Q: What does r2SCAN give for Cu at the Dy position in dysprosium oxide (Dy2O3) (Ia-3, No. 206) (on the 8a site with 6 O neighbours at a mean 2.28 Å)?
A: The distance between Cu and its nearest neighbor O in the -1 charge state is 2.09 angstrom, the Cu off-site displacement, q = -1 is 0.00 angstrom, the distance between Cu and its nearest neighbor O in the -2 charge state is 1.87 angstrom and the Cu off-site displacement, q = -2 is 1.16 angstrom.